Simulation summary

GGA-PBEsol gives K2SnGeO4 (space group C2) a frequency of the lowest Γ-point optical mode (negative values denote imaginary frequencies) of 43.49 cm-1, a ⟨ε_∞⟩ of 3.940 and a n_avg (long-wavelength limit, mean over directions) of 1.985.
SevenNet-l3i5+D3(BJ) (machine-learned potential) predicts that Cs4SnPI3 (space group P-6m2) has a frequency of the lowest Γ-point optical mode (negative values denote imaginary frequencies) of -38.71 cm-1.
GGA-PBEsol gives Al3NPAs (space group P3m1) (-1% biaxial strain in the (0001) plane) a frequency of the lowest Γ-point optical mode (negative values denote imaginary frequencies) of 72.74 cm-1.
GGA-PBEsol predicts that a nanosheet of zirconium ditelluride (ZrTe2) (uniaxially strained by +1% along a shortest lattice vector) has a frequency of the lowest Γ-point optical mode (negative values denote imaginary frequencies) of 97.93 cm-1.
r²SCAN predicts that hcp silver has a frequency of the lowest Γ-point optical mode (negative values denote imaginary frequencies) of 68.98 cm-1.
PET-MAD-S 1.6 (machine-learned potential) predicts that Li2AgSb (lithium silver antimonide) (space group Fm-3m) has a frequency of the lowest Γ-point optical mode (negative values denote imaginary frequencies) of 33.56 cm-1.
LDA gives the Mn-Co-Ag-Sn compound MnCoAgSn (space group F-43m) a frequency of the lowest Γ-point optical mode (negative values denote imaginary frequencies) of 111.4 cm-1.
PET-MAD-S 1.6 (machine-learned potential) predicts that PbSi3C4 (space group Cm) has a frequency of the lowest Γ-point optical mode (negative values denote imaginary frequencies) of 123.6 cm-1.